First-principles data

With PBEsol, we obtain for the band of the Ge-H stretch of GeH3 bonded to Si (one mode per cell) at the reacting site after the step GeH4(g) → GeH3* + H* (at two bonded surface atoms (bare Si and bare Si)) on Si(110) slab with H atoms on the remaining surface sites (cell area 1.3 nm²) (remark: the product may have lower forms) a d_avg of the bonds involved in the stretching mode of 1.533 Å.
With ωB97M-V//ωB97X-D3(BJ), we obtain for the gas-phase dissociative ionization e⁻ + Cr(acac)2 → Cr(acac) + acac⁺ (rearranged) + 2 e⁻ (acac: acetylacetonato) (remark: not checked against measurements) a 0 K thermochemical threshold energy of 13.66 eV.